First-principles data

Calculations on tetragonal BaCa3Zn2 [P4mm] with DFT-PBEsol yield a C44 of 14.94 GPa, a Poisson's ratio (Hill) of 0.229, a vL (polycrystal) of 3.588 km/s, an isotropic aggregate VS of 2.127 km/s and a θD from elastic constants of 222.5 K.
With SevenNet-l3i5 (machine-learned potential), we obtain for tetragonal Cs2F5OSb [I4mm] a C44 of 5.44 GPa, a Poisson's ratio (Hill) of 0.324, a vL (polycrystal) of 2.198 km/s, an isotropic aggregate VS of 1.122 km/s and a θD from elastic constants of 131.1 K.